Simulation summary

Q: What does r2SCAN meta-GGA give for WAlGe [Fdd2]?
A: The mean Bader basin volume (W) is 20.9 Å³, the mean Bader basin volume (Al) is 6.4 Å³ and the mean Bader basin volume (Ge) is 17.4 Å³.

Task: estimate the r2SCAN meta-GGA result for orthorhombic O$_4$Rb [Cmce].
Answer: mean Bader basin volume (Rb) 25.1 Å³ and mean Bader basin volume (O) 15.9 Å³

Q: What does r2SCAN meta-GGA give for HfNi3 [P63/mmc]?
A: The mean Bader basin volume (Hf) is 12.1 Å³ and the mean Bader basin volume (Ni) is 12.7 Å³.

Task: estimate the r2SCAN meta-GGA result for Sr3Au2Zn4 [C2/m].
Answer: mean Bader basin volume (Sr) 20.1 Å³, mean Bader basin volume (Au) 33.9 Å³ and mean Bader basin volume (Zn) 24.3 Å³